1. aminated monoclinic HfO2(001), with 3.8 bridging NH2 and 3.8 bridging OH per nm², after adding 3.8 HF per nm², one impact of a neutral 50 eV Ar atom, θ = 0° from the surface normal, impact parameter b = 0.12 Å (F, height 0.3 Å) and 1.94 Å (Hf, depth 0.8 Å), T<sub>slab</sub> = 0 K, depth = 0 at the topmost host atom, negative above: r2SCAN molecular dynamics (remark: the total energy wasn't well conserved; one trajectory, not a mean) projectile kinetic energy at 0.8 fs 50.03 eV, projectile kinetic energy at 5 fs 50.01 eV, projectile kinetic energy at 9.2 fs 49.39 eV, projectile kinetic energy at 13.4 fs 43.67 eV, projectile kinetic energy at 17.8 fs 23.51 eV, projectile kinetic energy at 18.8 fs 18.93 eV
2. α-cristobalite SiO2(101) with 4.9 Si-H per nm², one impact of a neutral 25 eV Ar atom, incident along the normal, aimed at a point 0.1 Å from the highest Si atom, on a line that passes 0.68 Å from H 1.3 Å above the top and 0.10 Å from Si at the top, slab at 0 K, at the moment of the greatest force on the projectile: r2SCAN molecular dynamics (remark: the total energy wasn't well conserved; one trajectory, not a mean) projectile KE 4.90 eV
3. bromine-terminated silicon (100) in the 2×1 reconstruction (one Br at each end of every dimer), one impact of a neutral 25 eV Br atom, θ<sub>i</sub> = 0°, b = 0.93 Å from Br at +2.1 Å and 0.70 Å from Si at 0 Å relative to the top, T<sub>slab</sub> = 0 K, depth positive below the host's top atom and negative above: r2SCAN molecular dynamics (remark: one trajectory, not a mean) projectile kinetic energy at 1.2 fs 25.22 eV, projectile kinetic energy at 9.2 fs 25.26 eV, projectile kinetic energy at 17.3 fs 25.25 eV, projectile kinetic energy at 25.4 fs 24.14 eV, projectile kinetic energy at 34.1 fs 16.60 eV, projectile kinetic energy at 37 fs 12.78 eV
4. clean (111) surface of copper, one impact of a neutral 25 eV Kr atom, at normal incidence, aiming point 0.1 Å from the highest Cu atom, line of incidence 0.10 Å from surface Cu and 1.36 Å from Cu at a depth of 2.1 Å, substrate at 0 K, depths relative to the highest substrate atom, positive into the substrate: r2SCAN molecular dynamics (remark: one trajectory, not a mean) projectile kinetic energy at 1.3 fs 25.04 eV, projectile kinetic energy at 9.8 fs 25.01 eV, projectile kinetic energy at 18.4 fs 24.86 eV, projectile kinetic energy at 27.1 fs 23.73 eV, projectile kinetic energy at 36.4 fs 13.12 eV, projectile kinetic energy at 38.7 fs 8.16 eV
5. initially bare TiN(100), after adding 8.4 O per nm², one impact of a neutral 25 eV Ar atom, incident along the normal, aimed at a point 0.1 Å from the highest Ti atom, on a line that passes 0.10 Å from Ti at the top and 1.90 Å from O 0.2 Å above the top, slab at 0 K, depths below the host's highest atom, negative above it: r2SCAN molecular dynamics (remark: one trajectory, not a mean) projectile kinetic energy at 1.2 fs 25.02 eV, projectile kinetic energy at 7.1 fs 25.02 eV, projectile kinetic energy at 13 fs 25.02 eV, projectile kinetic energy at 18.9 fs 24.40 eV, projectile kinetic energy at 24.9 fs 17.21 eV, projectile kinetic energy at 28.7 fs 5.54 eV
6. bare Mo(110), one impact of a neutral 25 eV Cl atom, incident along the normal, aimed at a point 0.1 Å from the highest Mo atom, on a line that passes 0.10 Å from Mo at the top and 1.47 Å from Mo 2.1 Å below the top, slab at 0 K, depths below the host's highest atom, negative above it: r2SCAN molecular dynamics (remark: one trajectory, not a mean) projectile kinetic energy at 38.1 fs 7.95 eV